First-principles data

Compound  Symmetry  System  Theory  Remark  Effective mass of electrons [mₑ]
ordered Cd0.5Zn0.5Se0.5Te0.5  P3m1  +2.25% biaxial strain in the (11-20) plane  DFT (LDA)  -  0.06
ordered Na0.5Li0.5I3O8  P-4  +0.8% biaxial strain in the (100) plane  r²SCAN+D3(BJ)-ATM  doubtful  1.22
LaYLu2O6  P4/mmm  -  DFT (PBEsol)  -  0.66
ordered Sc0.5In0.125Al0.25Ga0.125N  P2/m  +1% uniaxial strain along [010]  r²SCAN+rVV10  -  0.33